[WC] cubic GaIn3O (Pm-3m): formation energy = -0.1 eV per atom
[r²SCAN+D3(BJ)] monoclinic ReTiSe2Te2 (C2/m): formation energy = -0.6 eV per atom
[r2SCAN meta-GGA] rhombohedral SnPbLa2O6 (R3): formation energy = -2.6 eV per atom
[r2SCAN meta-GGA] Ru4Rh2NiAl7 (C2/m): formation energy = -0.9 eV per atom
[MS2] rhombohedral WTi3HfC5 (R3m) (remark: doubtful: it includes the strain energy of another functional's geometry): formation energy = -0.7 eV per atom
[r2SCAN meta-GGA] tetragonal In3VTi4 (I4/mmm): formation energy = -0.2 eV per atom
[r2SCAN meta-GGA] tetragonal NiCuAg4W2 (P4/nmm): formation energy = 0.8 eV per atom
[SCAN] Fe6O (P-31m) (remark: doubtful: it includes the strain energy of another functional's geometry): formation energy = -0.2 eV per atom
[vdW-DF] orthorhombic ZnY2N (Cmcm) (remark: doubtful: it includes the strain energy of another functional's geometry): formation energy = -1.1 eV per atom
[r2SCAN meta-GGA] trigonal ZnCuTe2 (P3m1): formation energy = -0.3 eV per atom
[HSE06 hybrid DFT] tetragonal Ga2Y6CN (P4/mmm) (remark: doubtful: it includes the strain energy of another functional's geometry): formation energy = -0.9 eV per atom
[HSE06 hybrid DFT] tetragonal BiInAu2 (P4/mmm): formation energy = 0.0 eV per atom
[GGA-PBEsol] NaBiHf2O6 (C2/m): formation energy = -2.5 eV per atom
[SCAN+rVV10] anatase hafnia (remark: doubtful: it includes the strain energy of another functional's geometry): formation energy = -3.9 eV per atom; vs measured: HfO2 (phase not stated): formation enthalpy = -3.919 eV/atom (298 K)
[r2SCAN meta-GGA] orthorhombic Zn2CdSSe2 (Imm2): formation energy = -0.8 eV per atom
[PET-OMat-S (machine-learned potential)] orthorhombic GaCo3Mn2 (Cmmm): formation energy = -0.2 eV per atom
[PET-OMat-S (machine-learned potential)] orthorhombic Zr2BP (Cmcm): formation energy = -0.9 eV per atom
[HSE06 hybrid DFT] Ca3Y (P4/nmm) (remark: doubtful: it includes the strain energy of another functional's geometry): formation energy = 0.0 eV per atom
[HSE06 hybrid DFT] Li7Al (P-1) (remark: doubtful: it includes the strain energy of another functional's geometry): formation energy = -0.1 eV per atom
[HSE06 hybrid DFT] trigonal ordered MoReS1.5Te2.5 (P3m1) (remark: doubtful: it includes the strain energy of another functional's geometry): formation energy = -0.2 eV per atom
[PET-OMat-S (machine-learned potential)] tetragonal GaNiZr4 (P4/mcc): formation energy = -0.4 eV per atom
[vdW-DF-cx] W4C3 (R-3m): formation energy = 0.1 eV per atom
[GGA-PBEsol] tetragonal RuPrNaH6 (P42/mmc): formation energy = -0.5 eV per atom
[HSE06 hybrid DFT] Fe2Co3Ge (C2/m) (remark: doubtful): formation energy = -0.3 eV per atom
[r2SCAN meta-GGA] tetragonal SnAl2BaO6 (P4/mmm): formation energy = -2.5 eV per atom
[AM05] orthorhombic Pt8Nb3Zr (Immm) (remark: doubtful: it includes the strain energy of another functional's geometry): formation energy = -0.7 eV per atom
[vdW-DF-cx] rhombohedral Zn4Sn3S3Se4 (R3m) (remark: doubtful: it includes the strain energy of another functional's geometry): formation energy = -0.5 eV per atom
[SOGGA] trigonal GaTi3Zr3Hf (P3m1): formation energy = -0.1 eV per atom
[HSE06 hybrid DFT] hR24-tungsten triboride (R-3m) (remark: doubtful: it includes the strain energy of another functional's geometry): formation energy = -0.3 eV per atom
[GGA-PBEsol] orthorhombic Zn2AuAgY4 (Pmm2): formation energy = -0.5 eV per atom
[GGA-PBEsol] tetragonal PtCo3 (I4/mmm): formation energy = 0.0 eV per atom
[AM05] PbB2Se4 (I422): formation energy = -0.2 eV per atom